At the rev-vdW-DF2 level, monoclinic Os₂O₂Br₃Cl in C2 shows an energy relative to the composition-weighted average of OsOCl₂ and OsOBr₂ in their Immm forms of 2.260 meV atom⁻¹.
According to RPA@r2SCAN, monoclinic Os₂O₂BrCl₃ in C2 has an energy relative to the composition-weighted average of OsOCl₂ and OsOBr₂ in their Immm forms of -11.37 meV atom⁻¹.